LAK on r²SCAN geometries predicts that an O atom (bonded to 2 In and 1 Ga; 2.93 Å from the defect) at interstitial H (charge +1; as a hydroxyl; nearest metals In at 2.5 Å, In at 2.6 Å, In at 2.7 Å, Zn at 2.9 Å and Ga at 3.2 Å) in amorphous InGaZnO4 of low density (4.75 g/cm³) (remark: such values missed their lab check; a learned potential made the glass) has a ¹⁷O NMR quadrupolar coupling parameter C_Q of 4.92 MHz.